DFT-r2SCAN predicts that an In atom (bonded to 5 O and 1 H; to 5 O without the defect; 1.90 Å from the defect) at interstitial H (charge -1; as H on metal; nearest metals Zn at 1.7 Å, In at 1.9 Å, In at 3.4 Å, Zn at 3.5 Å and Ga at 3.5 Å) in underdense amorphous InGaZnO4 of density 4.75 g/cm³ (remark: such values missed their lab check, which had only other elements; a learned potential made the glass; usually not the lowest form at this charge; includes a lasting rearrangement of the glass) has a ¹¹⁵In quadrupolar coupling constant C_Q of 314 MHz and a quadrupolar asymmetry parameter η_Q of 0.44.
DFT-r2SCAN gives an In atom (bonded to 6 O; 3.68 Å from the defect) at an O vacancy holding one H (charge +1; as H on metal; the missing O was bonded to 2 In and 2 Zn; nearest metals Zn at 1.8 Å, In at 2.2 Å, In at 2.4 Å, Zn at 2.6 Å and Zn at 3.0 Å) in amorphous indium-zinc oxide (1:3 In:Zn) (remark: such values missed their lab check, which had only other elements; a learned potential made the glass) a ¹¹⁵In quadrupolar coupling constant C_Q of 113 MHz and a quadrupolar asymmetry parameter η_Q of 0.49.
DFT-r2SCAN gives an In atom (bonded to 6 O at 2.08 to 2.46 Å) in amorphous-phase In2O3 (melt-quench model no. 2, without defects) (remark: such values missed their lab check, which had only other elements; a learned potential made the glass) a ¹¹⁵In quadrupolar coupling constant C_Q of 173 MHz and a quadrupolar asymmetry parameter η_Q of 0.74.
DFT-r2SCAN gives an In atom (bonded to 5 O at 2.08 to 2.27 Å) in amorphous oxide with a metal composition of In:Ga:Zn = 3:1:2 (melt-quench model no. 7, without defects) (remark: such values missed their lab check, which had only other elements; a learned potential made the glass) a ¹¹⁵In quadrupolar coupling constant C_Q of -205 MHz and a quadrupolar asymmetry parameter η_Q of 0.43.
DFT-r2SCAN predicts that an In atom (bonded to 5 O and 1 H; to 6 O without the defect; 2.12 Å from the defect) at an O vacancy holding one H (charge +1; as H on metal; the missing O was bonded to 2 In and 2 Zn; nearest metals Zn at 2.0 Å, In at 2.2 Å, In at 2.2 Å, Zn at 2.5 Å and Zn at 3.5 Å) in amorphous oxide with a metal composition of In:Ga:Zn = 2:1:1 (remark: such values missed their lab check, which had only other elements; a learned potential made the glass) has a ¹¹⁵In quadrupolar coupling constant C_Q of -104 MHz and a quadrupolar asymmetry parameter η_Q of 0.16.
DFT-r2SCAN gives an In atom (bonded to 6 O; 3.91 Å from the defect) at interstitial H (charge +1; as a hydroxyl; nearest metals In at 2.5 Å, In at 2.7 Å, Ga at 2.7 Å, In at 2.8 Å and In at 2.9 Å) in amorphous oxide with a metal composition of In:Ga:Zn = 10:1:1 (remark: such values missed their lab check, which had only other elements; a learned potential made the glass; includes a lasting rearrangement of the glass) a ¹¹⁵In quadrupolar coupling constant C_Q of 141 MHz and a quadrupolar asymmetry parameter η_Q of 0.83.
DFT-r2SCAN predicts that an In atom (neighbours O at 2.13, 2.14, 2.16 and 2.17 Å; H at 1.84 Å; nearest metal In at 3.17 Å; 1.84 Å from the defect) at an O vacancy holding two H (charge 0; as two H on metals; the missing O was bonded to 4 In; nearest metals In at 2.2 Å, In at 2.2 Å, In at 2.2 Å, In at 2.3 Å and In at 3.7 Å) in amorphous oxide with a metal composition of In:Ga:Zn = 4:1:1 (remark: such values missed their lab check, which had only other elements; a learned potential made the glass; includes a lasting rearrangement of the glass) has a ¹¹⁵In quadrupolar coupling constant C_Q of 259 MHz and a quadrupolar asymmetry parameter η_Q of 0.56.